First-principles data

compound & case & theory & remark & result \\
\hline
P in place of Si at the interface of NiSi(001) on Si(001) & 0.56×10¹⁴ per cm² & r2SCAN & the contact is strongly strained; the reference site may not be converged; an idealized interface; this method failed its lab check & energy of segregation from the silicon interior to the interface -0.78 eV; dopant energy at the interface relative to that in bulk NiSi -0.92 eV \\
Zn in place of In at the interface of TiN(001) on InP(001) & 1.43×10¹⁴ per cm² & r2SCAN & a nearly equal site gives another shift; the reference site may not be converged; an idealized interface; this method failed its lab check on Si and Ge & dopant energy at the interface relative to that in bulk InP -0.52 eV \\
TiC(111)/4H-SiC(0001) interface with interstitial chlorine & 3.05×10¹⁴ per cm² & HSE06 & a lone dopant may differ; an idealized interface; the same calculation in r2SCAN failed its lab check on Si and Ge & E$_{seg}$ (bulk 4H-SiC → interface) -5.75 eV; dopant energy at the interface relative to that in bulk TiC -0.83 eV; impurity partitioning energy in TiC with respect to bulk 4H-SiC -4.93 eV; n-type SBH modulation by the interfacial dopant, relative to the undoped contact -0.39 eV \\
As substituting for Si at the type-B CoSi$_{2}$(111)/Si(111) interface & 1.95×10¹⁴ per cm² & HSE06 & the contact is strongly strained; an idealized interface; the same calculation in r2SCAN failed its lab check & energy of segregation from the silicon interior to the interface -0.83 eV; dopant energy at the interface relative to that in bulk CoSi$_{2}$ -0.81 eV; partition energy ΔE$_{part}$ (CoSi$_{2}$ − Si) -0.02 eV \\
Mg_Al or Mg_Ga at the AlN/GaN(0001) interface & 2.85×10¹⁴ per cm² & HSE06 & - & dopant energy at the interface relative to that in bulk GaN -0.06 eV; dopant energy at the interface relative to that in bulk AlN -0.23 eV; energy change on moving the impurity from the interior of GaN to the interior of AlN 0.17 eV \\
interstitial sodium at the interface of germanium grown on (110)-oriented silicon & 1.59×10¹⁴ per cm² & HSE06 & - & energy of segregation from the silicon interior to the interface -0.35 eV; energy of segregation from the germanium interior to the interface 0.02 eV; transfer energy from bulk Si to bulk Ge -0.36 eV \\
interstitial sodium impurity at the film-substrate interface of GaAs on Ge(001) & 1.55×10¹⁴ per cm² & r2SCAN & - & energy of segregation from the germanium interior to the interface -0.09 eV; dopant energy at the interface relative to that in bulk GaAs -0.19 eV; partition energy ΔE$_{part}$ (GaAs − Ge) 0.10 eV \\
Pt_Ti at the TiSi(001)/Si(111) interface & 0.49×10¹⁴ per cm² & r2SCAN & another sort of site lies lower; the contact is strongly strained; an idealized interface; this method failed its lab check & dopant energy at the interface relative to that in bulk TiSi -0.59 eV \\
Be_Al or Be_Ga at the AlN/GaN(0001) interface & 2.85×10¹⁴ per cm² & HSE06 & - & dopant energy at the interface relative to that in bulk GaN -0.04 eV; dopant energy at the interface relative to that in bulk AlN -0.03 eV; energy change on moving the impurity from the interior of GaN to the interior of AlN -0.01 eV \\
interstitial lithium impurity at the film-substrate interface of Si$_{0.5}$Ge$_{0.5}$ on Si(110) & 0.6×10¹⁴ per cm² & r2SCAN & the alloy is an ordered stand-in & energy of segregation from the silicon interior to the interface -0.12 eV; dopant energy at the interface relative to that in bulk Si$_{0.5}$Ge$_{0.5}$ 0.02 eV \\
In_Ge or In_Si at the Si$_{0.75}$Ge$_{0.25}$/Si(001) interface & 0.84×10¹⁴ per cm² & r2SCAN & the alloy is an ordered stand-in & energy of segregation from the silicon interior to the interface -0.11 eV; dopant energy at the interface relative to that in bulk Si$_{0.75}$Ge$_{0.25}$ 0.06 eV \\
Bi in place of Si at the interface of β-Si3N4 on Si(111) & 1.95×10¹⁴ per cm² & HSE06 & a nearly equal site gives another shift; an idealized interface; this method failed its lab check & energy of segregation from the silicon interior to the interface -0.60 eV; segregation energy from bulk β-Si$_{3}$N$_{4}$ -6.75 eV; dopant partitioning energy, β-Si$_{3}$N$_{4}$ relative to Si 6.15 eV; electron potential energy step due to the dopant, Si$_{3}$N$_{4}$ side minus Si side 0.41 eV \\
SiO$_{2}$/Si(110):La_Si, interface site, abrupt model & 1.59×10¹⁴ per cm² & r2SCAN & an idealized interface; this method failed its lab check & energy of segregation from the silicon interior to the interface -2.99 eV \\
GaAs on Ge(110) with P incorporated on Ge sites at the interface & 1.46×10¹⁴ per cm² & HSE06 & - & energy of segregation from the germanium interior to the interface -0.13 eV \\
C_Ge or C_Si at the SiO$_{2}$/Si$_{0.5}$Ge$_{0.5}$(001) interface & 1.62×10¹⁴ per cm² & HSE06 & an idealized interface; this method failed its lab check & dopant energy at the interface relative to that in bulk Si$_{0.5}$Ge$_{0.5}$ -0.96 eV; dopant-induced potential step at the SiO$_{2}$/Si$_{0.5}$Ge$_{0.5}$ interface (positive when SiO$_{2}$ bands rise relative to Si$_{0.5}$Ge$_{0.5}$) -0.02 eV \\
Pb in place of Ge or Si at the interface of Ge on Si(001) & 1.69×10¹⁴ per cm² & HSE06 & - & energy of segregation from the silicon interior to the interface -0.07 eV; energy of segregation from the germanium interior to the interface 0.00 eV; transfer energy from bulk Si to bulk Ge -0.07 eV; band offset shift (Ge − Si) -0.02 eV \\